First-principles data

When the (010) surface of PdCo3SiGe3 (space group Cm) (5.4 Å film) is calculated with DFT (r2SCAN), the average nearest-neighbor distance is 2.299 Å, the film thickness (nucleus to nucleus) is 4.181 Å and the shortest interatomic contact is 2.226 Å.
When a Ga3Zr5(101) slab (space group I4/mcm) (11.9 Å thick film) is calculated with DFT (r2SCAN), the average nearest-neighbor distance is 2.793 Å, the film thickness (nucleus to nucleus) is 10.66 Å and the shortest interatomic contact is 2.689 Å.
We ran DFT (r2SCAN) on a Hg2Cd2STe3(11-20) slab (space group R3m) (6.7 Å thick film) and found that its average nearest-neighbor distance is 2.683 Å, its film thickness (nucleus to nucleus) is 5.133 Å and its shortest interatomic contact is 2.482 Å.
When an Al4InPAs4(010) slab (space group Cm) (8.1 Å thick film) is calculated with hybrid DFT (HSE06), the average nearest-neighbor distance is 2.417 Å, the film thickness (nucleus to nucleus) is 6.803 Å and the shortest interatomic contact is 2.321 Å.
When an Al4NiLa2Ge2(101) slab (space group I4/mmm) (16.6 Å thick film) is calculated with DFT (r2SCAN), the average nearest-neighbor distance is 2.650 Å, the film thickness (nucleus to nucleus) is 15.68 Å and the shortest interatomic contact is 2.359 Å.
We ran DFT (r2SCAN) on a NiV2TiSi2(11-20) slab (space group R-3m) (7.4 Å thick film) and found that its average nearest-neighbor distance is 2.348 Å, its film thickness (nucleus to nucleus) is 6.701 Å and its shortest interatomic contact is 2.266 Å.
We ran DFT (PBEsol) on a FeGeOS(010) slab (space group P2_12_12_1) (7.2 Å thick film) and found that its average nearest-neighbor distance is 1.990 Å, its film thickness (nucleus to nucleus) is 6.728 Å and its shortest interatomic contact is 1.818 Å.
We ran DFT (r2SCAN) on a GaInAsSb(110) slab (space group P222_1) (13.0 Å thick film) and found that its average nearest-neighbor distance is 2.566 Å, its film thickness (nucleus to nucleus) is 11.74 Å and its shortest interatomic contact is 2.448 Å.
We ran DFT (r2SCAN) on a SnGe2Te6(010) slab (space group C2/c) (12.3 Å thick film) and found that its average nearest-neighbor distance is 2.670 Å, its film thickness (nucleus to nucleus) is 11.60 Å and its shortest interatomic contact is 2.583 Å.
When a thin (110)-oriented layer of In2AuPd (roughly 12 Å in thickness, outermost In sites occupied by Cu) is calculated with DFT (PBEsol), the average nearest-neighbor distance is 2.624 Å, the distance between the outermost atomic planes is 9.243 Å and the separation between a replacement atom and the closest atom in the rest of the thin film is 2.583 Å.
When a thin (010)-oriented layer of InRuZr (t_film ≈ 12 Å, surface ∥ parent {001}_tet, Zn replacing the outermost In) is calculated with DFT (PBEsol), the average nearest-neighbor distance is 2.660 Å, the distance between the outermost atomic planes is 8.896 Å and the separation between a replacement atom and the closest atom in the rest of the thin film is 2.580 Å.
We ran DFT (PBEsol) on a thin (010)-oriented layer of W4B3 (roughly 8 Å in thickness, outermost W sites occupied by Cr) and found that its average nearest-neighbor distance is 2.012 Å, its distance between the outermost atomic planes is 6.238 Å and its separation between a replacement atom and the closest atom in the rest of the thin film is 2.015 Å.